Calculated properties

- Ba2 O10 W3 (C2/m): r2SCAN+U and HSE06 ε∞ 6.09, phonon contribution to the static permittivity 30.5, n 2.47, birefringence magnitude 0.507, sub-gap reflectivity R 0.179, electronic polarizability 30.7 Å³ per formula unit
- Li3 O4 V1 (Pnma): HSE06 ε∞ 2.92, n 1.71, birefringence magnitude 0.042, sub-gap reflectivity R 0.068, electronic polarizability 7.99 Å³ per formula unit
- BaSrCaMgSi2O8 (P3m1): r2SCAN (remark: has imaginary modes) ε∞ 3.16, n 1.78, birefringence magnitude 0.044, sub-gap reflectivity R 0.078, electronic polarizability 17.8 Å³ per formula unit, largest ωLO among the polar modes 1087 cm⁻¹
- Ge2 Se6 Si1 (C2/c): r2SCAN and r2SCAN+rVV10 ε∞ 7.00, phonon contribution to the static permittivity 2.69, n 2.65, birefringence magnitude 0.151, sub-gap reflectivity R 0.204, electronic polarizability 38.2 Å³ per formula unit